First-principles data

Q: What does r2SCAN+rVV10 shifted to the HSE06 gap give for SnGe2As3 in C2/m?
A: The zero-frequency electronic refractive index is 3.81, the electronic contribution to the dielectric constant is 14.5, the index of refraction at 589 nm is 4.42, the optical anisotropy Δn in the long-wavelength limit is 0.215, the birefringence (λ = 589 nm) is 0.558 and the optical absorption edge at 1 μm⁻¹ (direct transitions only) is 0.94 eV.

Q: What does r2SCAN+rVV10 give for tetragonal Bi₂CoLa₄ in I4/mmm?
A: The bulk modulus is 56 GPa.

Task: estimate the DFT (r2SCAN) result for tetragonal Mo₄RhV₅ in P4/mmm.
Answer: modulus of rigidity (G) 72.9 GPa, Young's modulus of elasticity 199 GPa, Poisson's ratio ν 0.36, theoretical density 8.69 g/cm^3, bulk modulus 239 GPa and A^U 0.93

Q: What does DFT (r2SCAN) give for BaHfGe2O7 in C2?
A: The modulus of rigidity (G) is 53.1 GPa, the Young's modulus of elasticity is 137 GPa, the Poisson's ratio ν is 0.30, the theoretical density is 6.02 g/cm^3, the bulk modulus is 104 GPa and the A^U is 1.9.

Task: estimate the r2SCAN shifted to the HSE06 gap result for monoclinic K₃N₆NpTh₂ in C2/m.
Answer: n(589 nm, E ⊥ ab) 2.22, index of refraction along a at a wavelength of 589 nm 2.75 and real part of the refractive index for E ∥ b at 589 nm 2.76

Task: estimate the r2SCAN+rVV10 result for triclinic C₂₂H₁₈F₄I₂N₂S₂ in P1̄.
Answer: mean atoms-in-molecules (AIM) basin volume for C 9.9 Å³, mean atoms-in-molecules (AIM) basin volume for H 6.1 Å³, mean atoms-in-molecules (AIM) basin volume for N 15.2 Å³, mean atoms-in-molecules (AIM) basin volume for S 29.9 Å³, mean atoms-in-molecules (AIM) basin volume for I 41.8 Å³ and mean atoms-in-molecules (AIM) basin volume for F 15.4 Å³

Task: estimate the r2SCAN+rVV10 result for La6As3P2Te in C2/m.
Answer: ε″ (interband, 3 eV) 7.8 and ε″ (interband, 5 eV) 7.8

Task: estimate the DFT (r2SCAN) result for Na3Ba(O2)4 in I4/mmm.
Answer: L* value 24, CIE a* 29, CIELAB yellow-blue coordinate b* 9 and CIELAB chroma 31

Q: What does r2SCAN+U give for cubic NiO₆Ra₂Ta in Fm3̄m?
A: The calculated total gap width in the non-metallic spin channel is 3.45 eV.

Q: What does r2SCAN+rVV10 give for monoclinic Br₈Cs₂Hg₂Pt in C2/m?
A: The Cs 5p PDOS per atom integrated over occupied states is 6.0, the occupied Cs 5p band center relative to the valence band maximum is -7.18 eV, the Hg 5d PDOS per atom integrated over occupied states is 9.9, the occupied Hg 5d band center relative to the valence band maximum is -6.40 eV, the Pt 5d PDOS per atom integrated over occupied states is 8.8 and the occupied Pt 5d band center relative to the valence band maximum is -1.39 eV.

Q: What does r2SCAN+rVV10 give for tetragonal GaSe₂Sn in I4/mcm?
A: The ħω_p (intraband, unscreened) is 3.45 eV, the smallest principal value of unscreened ħω_p is 2.46 eV, the lowest bulk plasmon energy is 16.47 eV, the total solar absorptance of an opaque surface is 61 %, the T_vis of a 10 nm film is 56 % and the hyperbolic spectral bandwidth Δ(ħω) is 0.81 eV.

Q: What does DFT (r2SCAN) give for monoclinic AgMg₅O₆ in C2/m?
A: The electron band mass is 4.80 m0.